First-principles data

Within HSE06@PBE, InGa3Al2N6 (space group Cm) (+1% biaxial strain in the (001) plane) is found to have a calculated smallest direct gap of 2.798 eV.